When an In atom (bonded to 6 O; to 5 O without the defect; 3.48 Å from the defect) at an O vacancy (charge +2; the missing O was bonded to 2 In and 2 Ga; nearest metals In at 2.0 Å, Ga at 2.3 Å, Ga at 2.4 Å, In at 2.5 Å and In at 3.5 Å) in amorphous InGaO_x (In/Ga = 1/2) is calculated with LAK on r²SCAN geometries (remark: such values missed their lab check, which had only other elements; a learned potential made the glass; the sign means little, as η is near 1), the ¹¹⁵In NMR quadrupolar coupling parameter C_Q is -166 MHz.